Simulation summary

crystal; symmetry; method; result
Zn3Rh4Hf; P4/mmm, tetragonal; r2SCAN meta-GGA; "electric field gradient (EFG) V_zz at rhodium nuclei -2.64 ×10²¹ V/m²; EFG asymmetry parameter η at the Rh site 0.45"
GaBiK2I6; R3, rhombohedral; r²SCAN+rVV10; "electric field gradient (EFG) V_zz at bismuth nuclei 0.79 ×10²¹ V/m²; EFG asymmetry parameter η at the Bi site 0.00; Bi quadrupolar coupling constant C_Q (absolute value) 8.02 MHz; highest ν_NQR(Bi) 1.34 MHz; electric field gradient (EFG) V_zz at gallium nuclei 0.39 ×10²¹ V/m²; EFG asymmetry parameter η at the Ga site 0.00"
C16H21AlClN; P-1, triclinic; r²SCAN+rVV10; "electric field gradient (EFG) V_zz at nitrogen nuclei -6.66 ×10²¹ V/m²; EFG asymmetry parameter η at the N site 0.32; N quadrupolar coupling constant C_Q (absolute value) 3.29 MHz; highest ν_NQR(N) 2.73 MHz; electric field gradient (EFG) V_zz at aluminum nuclei -7.13 ×10²¹ V/m²; EFG asymmetry parameter η at the Al site 0.47"
Bi2NiFeHf2; I-42d, tetragonal; r2SCAN meta-GGA; "electric field gradient (EFG) V_zz at nickel nuclei -0.35 ×10²¹ V/m²; EFG asymmetry parameter η at the Ni site 0.00; Ni quadrupolar coupling constant C_Q (absolute value) 1.37 MHz; highest ν_NQR(Ni) 0.686 MHz; electric field gradient (EFG) V_zz at bismuth nuclei -11.2 ×10²¹ V/m²; EFG asymmetry parameter η at the Bi site 0.86"